Calculated properties

PBEsol run on MnZnF6 (space group R-3), with the lattice vectors of ZnIrF6 finished: largest local magnetic moment (spin contribution) = 2.497 μB
r²SCAN+D3(BJ) run on alpha-AuO2F6, at p = 1 GPa finished: largest local magnetic moment (spin contribution) = 0.338 μB